Crystal, Space group, Functional, Remark, "Energy of mixing ΔE_mix (reference states: Hf2BN and Sn2BN, both in space group Cmcm) [meV/atom]"
Hf5Sn3B4N4, Cm, DFT (PBEsol), doubtful: the cell and its end members may not have kept one structure, -14.11